Q: What does DFT (PBEsol) give for monoclinic HfTa₄B₆ (P2/m)?
A: The mean atomic volume is 10.7 Å3/atom.

Q: What does HISS give for trigonal Sr₇Ba₂(101̄0) surface (P3̄m1) (11.6 Å slab)?
A: The density of states within about 0.2 eV of the Fermi energy is 1.403 states/eV per atom.

Task: estimate the DFT (PBEsol) result for a neutral Br vacancy (site 2 of 2) in KNaSr2Br6 (R3) (30-atom cell, from the pure elements).
Answer: formation energy 4.12 eV

Task: estimate the rev-vdW-DF2 result for rhombohedral Pt₃Se₄Te₂ (R3).
Answer: density of states within about 0.4 eV of the Fermi energy 0.363 states/eV per atom

Task: estimate the DFT (PBEsol) result for orthorhombic Zr₂O(010) surface (Pnnm) (8.5 Å slab).
Answer: density of states within about 0.2 eV of the Fermi energy 1.206 states/eV per atom

Q: What does hybrid DFT (HSE06) give for a (001) film of LaIrGe2 (about 9 Å thick)?
A: The density of states within about 0.2 eV of the Fermi energy is 0.435 states/eV per atom.

Task: estimate the r2SCAN+D3(BJ)-ATM+SOC result for tetragonal SnMg₂SrSi (I4mm).
Answer: density of states within about 0.2 eV of the Fermi energy 0.278 states/eV per atom

Task: estimate the hybrid DFT (HSE06) result for P substituting for O (next to 1 In and 2 Ta) in wolframite InTaO4 (P2/c) (12.5% P).
Answer: calculated largest gap near EF 0.863 eV and calculated E_gap (HOMO-LUMO) 0.000 eV